The (1 1 4) face of Gd-Mg-Sn compound GdMgSn (space group I4/mmm, tetragonal) was studied in r2SCAN, where its workfunction equals 3.73 eV. Within r2SCAN, LaCO (space group C2/m, monoclinic) is found to have a volume per atom of 17.3 Å³ per atom. Zr8ON2 (space group C2/m, monoclinic) was studied in phonons alone in r2SCAN, at 300 K, where its electron mean free path λ at 300 K (r2SCAN) equals 4.3 nm. the Sc-Co-In compound Sc2CoIn (space group P4/mmm, tetragonal) was studied in r2SCAN+rVV10, for the best-conducting or the mean polarisation (remark: above a zero of ε1 at 1.29 eV that is too damped to count), where its lowest plasmon resonance energy (max-conductivity or avg. polarization) equals 13.17 eV. Within r2SCAN, La3AgGeS7 (space group P63) is found to have a D_calc of 4.87 g/cm3, a formation energy with respect to competing phases of -36 meV per atom and an atomization energy per atom of 5.02 eV per atom. In the lab, it shows a density of 4.966 g/cm³ (hexagonal, X-ray density). Within r2SCAN, the (1 2 0) face of hafnium zirconium nitride HfZr3N2 (space group Amm2, orthorhombic) is found to have a surface energy of 2.07 J m-2. the cesium erbium telluride CsErTe2 (space group R-3m, rhombohedral) was studied in full matrix elements in PBEsol, on HSE06's bands, where its hole mobility calculated with full matrix elements equals 32 cm² V⁻¹ s⁻¹. CoBe2 (space group Fd-3m) was studied in r2SCAN, where its formation energy equals -0.19 eV per atom. Within G0W0 with spin-orbit coupling, Zn2NI (space group Pnma, orthorhombic) is found to have a theoretical band-gap energy of 3.18 eV. The (2 0 1) face of tantalum vanadium carbide TaVC (space group P2/m, monoclinic) was studied in r2SCAN+rVV10, where its workfunction equals 4.55 eV. Within r2SCAN+rVV10, Al2TeSe (space group R3m, rhombohedral) is found to have a formation energy of -0.59 eV per atom. the nickel tantalum oxide Ni4Ta2O9 (space group P-3c1, trigonal) was studied in Boltzmann equation in r2SCAN+U, where its wave-like tunneling fraction of the lattice thermal conductivity at 300 K from the Boltzmann transport equation with r2SCAN+U equals 5.43 % and its mean relative phonon linewidth at 300 K (BTE, r2SCAN+U) equals 2.10 %. Within r2SCAN, the (10-12) face of hafnium nitride HfN (space group P63/mmc, hexagonal) is found to have a workfunction of 3.58 eV. Measurements on HfN (Fm-3m) find a work function of 3.7 eV. the barium zirconium nitride BaZrN2 (space group P4/nmm, tetragonal) (start: r²SCAN, carriers: electrons) was studied in G0W0@r2SCAN, with spin-orbit coupling where it matters, averaged at 300 K, over all directions, where its mean G₀W₀ electron effective mass equals 0.34 mₑ. Within r2SCAN's bands fitted to HSE06's (with spin-orbit coupling), GaZnAsS (space group R3m, rhombohedral) is found to have an energy gap Eg of the band structure used, at the HSE06+SOC level of 1.81 eV. Within anisotropic Eliashberg theory in r2SCAN, the Sr-Mg-Zn compound Sr2Mg2Zn15 (space group R-3m, rhombohedral) is found to have an anisotropic Eliashberg Tc (r2SCAN, with any spin-orbit correction) of 0.8 K.